| Formula | Space group | System | Method | Remark | Magnetic moment [μB/atom] |
|---|---|---|---|---|---|
| sigma-Ni2P2O7 | No. 14 | -2% (001) biaxial strain | PBE+U | not the ground state | 0.36 |
| Rb5MnSi2 | No. 194 | - | GGA-PBE | - | 0.00 |